First-principles data

## Hf2RuAl3 in No. 194
r2SCAN results
bulk modulus K: 155 GPa

## Pb2CdSnTe4 in No. 160
PET-OMat-S (machine-learned potential) results
bulk modulus K: 30 GPa

## Li in Fm-3m
MEAM (force field) results
bulk modulus K: 13 GPa
lab value: Li (Im-3m): bulk modulus = 11.6 GPa (300 K)

## La4IrO7 in No. 12
SevenNet-0 (machine-learned potential) results
bulk modulus K: 105 GPa

## Ca3Cr2O7 in No. 139
CHGNet 0.3.0 (machine-learned potential) results
remark: not the ground state
bulk modulus K: 122 GPa

## Li2CuPS4 in No. 121
MACE-MPA-0 (machine-learned potential) results
bulk modulus K: 40 GPa

## YRh3B2 in P6/mmm
SevenNet-0 (machine-learned potential) results
bulk modulus K: 205 GPa

## C12H14N4O6Hg in No. 2
rVV10 results
bulk modulus K: 17 GPa

## NiTaMo4 in No. 65
PET-OMat-S (machine-learned potential) results
bulk modulus K: 212 GPa

## ScPtCu2 in No. 123
SevenNet-0 (machine-learned potential) results
remark: doubtful: it relaxed to a cell whose proportions differ from the given one's by over 8%
bulk modulus K: 110 GPa

## OsAl2B2 in No. 127, in the FeAl2B2 lattice
r2SCAN results
bulk modulus K: 342 GPa

## TaW2Ti4Cu2 in No. 12
PBEsol results
bulk modulus K: 163 GPa